First-principles data

We ran GGA-PBEsol on Zr5RuCo4 (space group P4/mmm) and found that its ΔEf is -0.4 eV per atom.
We ran GGA-PBEsol on intermetallic ScRh6Ga5 (space group Cmmm) and found that its ΔEf is -0.8 eV per atom.
When Hf3Ni2Ge4 (space group C2/m) is calculated with HSE06, the ΔEf is -0.6 eV per atom.
We ran SOGGA on intermetallic HfAuIn (space group I4/mmm) (remark: doubtful: it includes the strain energy of another functional's geometry) and found that its ΔEf is -0.4 eV per atom.
We ran HSE06 on Ta2NbSi2 (tantalum niobium silicide) (space group P4/mbm) (remark: doubtful: it includes the strain energy of another functional's geometry) and found that its ΔEf is -0.7 eV per atom.
We ran HSE06 on Mo2GaC MAX phase (remark: doubtful: it includes the strain energy of another functional's geometry) and found that its ΔEf is -0.1 eV per atom.
We ran LDA on KYTe4 (potassium yttrium telluride) (space group P4/nbm) and found that its ΔEf is -1.0 eV per atom.
When ordered Sr0.5Ca0.5Pt3Ga2 (space group P6/mmm) is calculated with GGA-PBEsol, the ΔEf is -0.9 eV per atom.
We ran r2SCAN+SOC on Ti3GeC (space group Cmcm) and found that its ΔEf is -0.9 eV per atom.
When Ca2Ti2S5O (space group Fmm2) is calculated with MACE-MPA-0 (machine-learned potential), the ΔEf is -1.8 eV per atom.
When Pd6SiSb2 (space group P-62m) is calculated with GGA-PBEsol, the ΔEf is -0.6 eV per atom.
We ran PET-OMat-S (machine-learned potential) on GaAlNP (space group Pmn2_1) and found that its ΔEf is -0.5 eV per atom.
We ran LDA on Nb2WMo (space group Fm-3m) (remark: doubtful: it includes the strain energy of another functional's geometry) and found that its ΔEf is -0.1 eV per atom.
When intermetallic IrRh3Co4Al8 (space group P4/mmm) is calculated with MACE-MPA-0 (machine-learned potential), the ΔEf is -0.8 eV per atom.
When Ni3GeSi2 (space group P2_1/m) is calculated with OFR2 (remark: doubtful: it includes the strain energy of another functional's geometry), the ΔEf is -0.3 eV per atom.
We ran SCAN+rVV10 on Sc3Hf3MnSe2 (scandium hafnium manganese selenide) (space group P-62m) (remark: doubtful: it includes the strain energy of another functional's geometry) and found that its ΔEf is -0.7 eV per atom.
We ran AM05 on wulfenite (lead molybdenum oxide) (space group I4_1/a) (remark: doubtful: it includes the strain energy of another functional's geometry) and found that its ΔEf is -1.8 eV per atom. As measured, PbMoO4 (I41/a) has a formation enthalpy of -1051.9 kJ/mol (wulfenite, 298.15 K).
We ran N12 on Sc3Ga4Ge2 (scandium gallium germanide) (space group P-62m) (remark: doubtful: it includes the strain energy of another functional's geometry) and found that its ΔEf is -0.6 eV per atom.
We ran HSE06 on LaIrRhAs2 (lanthanum iridium rhodium arsenide) (space group P4/nmm) (remark: doubtful: it includes the strain energy of another functional's geometry) and found that its ΔEf is -1.1 eV per atom.
We ran PET-MAD-S 1.6 (machine-learned potential) on intermetallic Ta2VMo3 (space group P4/mmm) and found that its ΔEf is -0.2 eV per atom.
We ran vdW-DF3-opt1 on ordered Hf0.5Zr0.5NbSi (space group I4mm) (remark: doubtful: it includes the strain energy of another functional's geometry) and found that its ΔEf is -0.7 eV per atom.
When 6R-CaSi2 (space group R-3m) is calculated with GGA-PBEsol, the ΔEf is -0.4 eV per atom. In experiments on CaSi2 (R-3m), the formation enthalpy is -151.04 kJ/mol.
When ordered Al0.5Ga0.5Ge2Sb (space group I-4) is calculated with GGA-PBEsol, the ΔEf is 0.1 eV per atom.
When Hf2AlB6 (space group P6/mmm) is calculated with HSE06 (remark: doubtful: it includes the strain energy of another functional's geometry), the ΔEf is -0.7 eV per atom.